Task: estimate the ωB97X-D3(BJ) result for the gas-phase silylation CuI + SiH2Cl2 → Cu(SiHCl2) + HI.
Answer: Cu-Si distance (new bond in the first product) 2.24 Å, Cu-Si Mayer bond order (new bond in the first product) 1.05, Hirshfeld charge on the Cu in the first product 0.28 e, H-I distance (new bond in the second product) 1.61 Å and H-I Mayer bond order (new bond in the second product) 0.99

Task: estimate the transition-state theory on rev-vdW-DF2 on r2SCAN+rVV10 geometries result for one H2 molecule in amorphous Sc2O3 (remark: not checked against measurements; a learned potential made the glass; for the intact gas, which may also react with the glass; uncertain by an order of magnitude or more; a real film may be far more permeable; in some cells the top is approximate, as no saddle converged, or a lower path may be missing).
Answer: log10 of the permeability in mol/(m s Pa) (dilute gas, 25 °C, median over 5 cells) -50.2, log10 of the permeability in mol/(m s Pa) (dilute gas, 200 °C, median over 5 cells) -36.8 and log10 of the permeability in mol/(m s Pa) (dilute gas, 400 °C, median over 5 cells) -30.0

Q: What does r2SCAN give for In replacing Si near the amorphous SiO2/amorphous InGaZnO4 interface (structural model 2) (3.0 Å into the amorphous SiO2 from interface 1, at a site bonded to 4 O, Fermi level at the VBM of amorphous InGaZnO4, against tetragonal In and Si) (remark: one site in one model; not checked against measurements)?
A: The formation energy (charge -1) is 7.34 eV.

Task: estimate the PBE0-D3(BJ)/SMD//B3LYP-D4 result for the aqueous cleavage of the Si-N bond of Si(OH)3-NH2 (a cluster model of silicon nitride) by OH⁻ (2 further explicit waters, etchant at 1 mol/L, associative path) (remark: this method missed its lab check; the change with temperature is unreliable; ωB97M-V's Si-N barriers are far below those from measured etch rates).
Answer: log10 of the Eyring rate per bond in s⁻¹ (80 °C, 1 mol/L of etchant) 5.1

Task: estimate the PBEsol ΔSCF on r2SCAN+rVV10 geometries result for a Cl atom (bonded to Si, and to Ta of the surface; one of 3 alike) of intact adsorbed SiCl4 on distorted form of the adsorbate-free c-TaN(100) surface (at a coverage of 0.65/nm²) (remark: its lab check passed, but had no case like this; the thin slab distorts; the surface is metastable, as it has a lower form; partly dissociated, with a bond stretched by over 18%; the slab is probably too thin, so it may be 0.4 eV off; at best metastable, as a reacted form is lower).
Answer: core-level Cl 2p3/2 binding energy (from the Fermi level, calibrated to one measured line) 199.27 eV

Task: estimate the ωB97M-V/SMD//B3LYP-D4 result for the earliest transition state on the aqueous H3PO4 reaction path that cleaves the Ti-N bond of the oxidised Ti nitride surface cluster Ti(OH)3-NHTi(OH)3 (3 further explicit waters, etchant at 1 mol/L, a path on which the metal first binds the new group; at this point: Ti-O forms).
Answer: Ti-O Wiberg bond order (forming bond) 0.07

Q: What does r2SCAN ΔSCF on r2SCAN+rVV10 geometries give for a surface Si atom (bonded to 3 N, and to N of the adsorbate; 0.3 Å above the adsorbate-free surface's top heavy atom) beside intact adsorbed HNMe2 on pristine (10-10) facet of β-phase Si3N4 (at a coverage of 0.76/nm²) (remark: its lab check passed, but had no case like this; a bond of the surface opens)?
A: The core-level Si 2p3/2 binding energy (from the vacuum level of the adsorbate-free surface, calibrated to one measured line) is 108.02 eV, the core-level Si 2p3/2 binding-energy shift (relative to the substrate's own line) is 0.64 eV, the initial-state part of the Si 2p3/2 shift (relative to the substrate's own line) is 0.48 eV and the final-state (screening) part of the Si 2p3/2 shift (relative to the substrate's own line) is 0.16 eV.

Task: estimate the HSE06 on r2SCAN geometries result for a Ga atom (bonded to 5 O at 1.82 to 2.03 Å) in Ga-Zn-O in the amorphous phase (Ga:Zn at. ratio 2:1) (quenched structure 3, no defects) (remark: such values missed their lab check; a learned potential made the glass).
Answer: quadrupole coupling C_Q of ⁷¹Ga -12.9 MHz